NiAs-type AuSn, (0001)-plane biaxial strain: -2.4% | vdW-DF | lowest q = 0 optical phonon frequency ν_opt (minus sign if imaginary): 53.83 cm^-1
Ta-Cu-Pd-Al compound Ta₂CuPdAl₂ (space group C2/m, no. 12) | DFT (LDA) | average DOS within approximately ±0.2 eV of the Fermi level: 0.656 states/eV per atom
LaFe2Ga2 (space group I4/mmm) | optPBE-vdW | average DOS within approximately ±0.2 eV of the Fermi level: 0.695 states/eV per atom | spin polarization near the Fermi level: -10.62 % | maximum atom-resolved spin moment: 1.997 μ_B
GeHf₂Si₂V (space group Cmmm, no. 65) | N12 | average DOS within approximately ±0.2 eV of the Fermi level: 0.745 states/eV per atom
hafnium molybdenum germanide HfMoGe (space group Pnma, no. 62), uniaxial strain ε = +1.5% along [010] | hybrid DFT (HSE06) | volume per atom: 17.1 A^3/atom
FeTaO₄ (iron(III) tantalate) (space group F222, no. 22) | PET-OMat-S (machine-learned potential) | Debye temperature ΘD from the average sound velocity: 395.0 K
Sc-Ir-Al compound ScIr₂Al₃ (space group P6/mmm, no. 191), in the unit cell of YIr₂Al₃ | hybrid DFT (HSE06) | average DOS within approximately ±0.2 eV of the Fermi level: 0.475 states/eV per atom
nitratine (NaNO3) (space group R-3c) | hybrid DFT (HSE06) | computed bandgap: 5.20 eV
Al₂As₃In₂N (space group P3m1, no. 156) | PET-MAD-S 1.6 (machine-learned potential) | volume per atom: 22.2 A^3/atom
ordered Cd₀.₅Zn₀.₅Se₀.₂₅S₀.₇₅ (space group C2, no. 5) | PET-MAD-S 1.6 (machine-learned potential) | bulk modulus B: 64 GPa
Sc3CoAl3Ge2 (space group P-62m), +1.5% biaxial strain in the (10-10) plane | DFT (r2SCAN) (remark: without LO-TO splitting) | highest Γ-point phonon frequency: 385 cm^-1
magnesium yttrium tin oxide MgY₂SnO₆ (space group R3̄, no. 148) | r2SCAN+D3(BJ) | conduction-band effective mass: 0.46 m₀
LaCuTe2 (space group Pmma) | hybrid DFT (HSE06) | formation enthalpy: -1.11 eV atom⁻¹
CdGa₂O₄ (cadmium gallate) (space group P4̄2m, no. 111) | PET-OMAD-S (machine-learned potential) | lowest q = 0 optical phonon frequency ν_opt (minus sign if imaginary): 77.15 cm^-1
Ir-Zn-Al compound Ir₂ZnAl (space group I4/mmm, no. 139) | N12 | average DOS within approximately ±0.4 eV of the Fermi level: 0.311 states/eV per atom
S₄Te₂Zr₃ (space group P3m1, no. 156) | r2SCAN+rVV10 | average DOS within approximately ±0.2 eV of the Fermi level: 0.207 states/eV per atom